formula  case  theory  remark  lowest formation energy plus long-range migration barrier (charge +1) [eV]
hydrogen interstitial defect in amorphous In-W-Zn oxide of metal composition In:W:Zn = 3:1:2  155-atom supercell, sample 6, E<sub>F</sub> at the CBM, referenced to ½H<sub>2</sub>  r2SCAN meta-GGA  a learned potential made the glass; the activation energy is too high, to judge by measurements on In-Ga-Zn oxides  0.43
a-In-W-O (In:W = 5:1) containing an H_i defect  165-atom supercell, sample 1, E<sub>F</sub> at the CBM, referenced to ½H<sub>2</sub>  DD-PBE0  a learned potential made the glass; the activation energy is too high, to judge by measurements on In-Ga-Zn oxides  0.74
interstitial H in amorphous In-Ga oxide (In:Ga = 1:1)  180-atom sample no. 5, Fermi level at the conduction band minimum, against ½H2  r2SCAN meta-GGA  a learned potential made the glass; the activation energy is too high, to judge by measurements  0.06
hydrogen interstitial defect in amorphous In-Ga-Sn oxide of metal composition In:Ga:Sn = 4:1:1  sample-averaged, Fermi level at the conduction band minimum (n-type limit), ½H<sub>2</sub> reference  r2SCAN meta-GGA  a learned potential made the glass; the activation energy is too high, to judge by measurements on In-Ga-Zn oxides  -0.29
hydrogen interstitial defect in amorphous In-Al-Zn oxide of metal composition In:Al:Zn = 3:1:2  sample-averaged, Fermi level at the conduction band minimum (n-type limit), ½H<sub>2</sub> reference  r2SCAN meta-GGA  a learned potential made the glass; the activation energy is too high, to judge by measurements on In-Ga-Zn oxides  0.08
interstitial H in amorphous In-Ga-Zn oxide (In:Ga:Zn = 2:1:2)  mean over samples, Fermi level at the conduction band minimum, against ½H2  r2SCAN meta-GGA  a learned potential made the glass; the activation energy is too high, to judge by measurements  -0.17
interstitial H in amorphous InGaZnO<sub>4</sub> (cooling rate of 270 × 10¹² K/s)  168-atom supercell, sample 6, E<sub>F</sub> at the CBM, referenced to ½H<sub>2</sub>  r2SCAN meta-GGA  a learned potential made the glass; the activation energy is too high, to judge by measurements  -0.04
hydrogen interstitial defect in amorphous In-Ga-Zn oxide of metal composition In:Ga:Zn = 2:3:1  174-atom supercell, sample 8, E<sub>F</sub> at the CBM, referenced to ½H<sub>2</sub>  HSE06 hybrid DFT  a learned potential made the glass; the activation energy is too high, to judge by measurements  0.39
hydrogen interstitial defect in amorphous In-Ga-Zn oxide of metal composition In:Ga:Zn = 5:1:6  162-atom supercell, sample 6, E<sub>F</sub> at the CBM, referenced to ½H<sub>2</sub>  HSE06 (relaxed in HSE06)  a learned potential made the glass; the activation energy is too high, to judge by measurements  0.00
a-In-Ge-O (In:Ge = 5:1) containing an H_i defect  155-atom supercell, sample 5, E<sub>F</sub> at the CBM, referenced to ½H<sub>2</sub>  HSE06 (relaxed in HSE06)  a learned potential made the glass; the activation energy is too high, to judge by measurements on In-Ga-Zn oxides  -0.27
amorphous SnO<sub>2</sub> containing an H_i defect  156-atom supercell, sample 2, E<sub>F</sub> at the CBM, referenced to ½H<sub>2</sub>  HSE06 (relaxed in HSE06)  a learned potential made the glass; the activation energy is too high, to judge by measurements on In-Ga-Zn oxides  -0.30
hydrogen interstitial defect in amorphous In-Ga-Zn oxide of metal composition In:Ga:Zn = 2:1:3  162-atom supercell, sample 7, E<sub>F</sub> at the CBM, referenced to ½H<sub>2</sub>  r2SCAN meta-GGA  a learned potential made the glass; the activation energy is too high, to judge by measurements  0.01
a-In-Zn-O (In:Zn = 2:1) containing an H_i defect  168-atom supercell, sample 6, E<sub>F</sub> at the CBM, referenced to ½H<sub>2</sub>  HISS  a learned potential made the glass; the activation energy is too high, to judge by measurements; corrected for the glass's own relaxation  0.10
a-Sn-Zn-O (Sn:Zn = 1:2) containing an H_i defect  154-atom supercell, sample 2, E<sub>F</sub> at the CBM, referenced to ½H<sub>2</sub>  DD-PBE0  a learned potential made the glass; the activation energy is too high, to judge by measurements on In-Ga-Zn oxides  0.45
a-In-Sn-O (In:Sn = 5:1) containing an H_i defect  155-atom supercell, sample 2, E<sub>F</sub> at the CBM, referenced to ½H<sub>2</sub>  HISS  a learned potential made the glass; the activation energy is too high, to judge by measurements on In-Ga-Zn oxides  -0.11